Compound	Symmetry	Case	Functional	Result
CdGaSbSe	R3m, #160	(0001)-plane biaxial strain: -1%	HSE06	unit cell dimension a 4.291 Å; unit cell dimension c 21.47 Å; mass per unit volume 5.569 g/cc; average nearest-neighbor distance 2.560 Å; shortest Sb–neighbor distance in the first coordination shell 2.628 Å; first-shell Sb bond distance (max.) 2.793 Å
N2PSnZr4	P-6m2, #187	-	PBEsol	mean atomic volume 15.9 Å³ per atom
GaHf4Pb	I422, #97	-	PBEsol	average DOS within approximately ±0.2 eV of the Fermi level 0.604 states/eV per atom; modulus of rigidity (Hill average) 68.38 GPa; polycrystalline Young's modulus (Hill) 172.9 GPa; C11 193.4 GPa; C12 85.65 GPa; C13 78.28 GPa
AuBrClCs4I	P2/m, #10	-	PET-MAD-S 1.6 (machine-learned potential)	formation energy per atom -1.64 eV per atom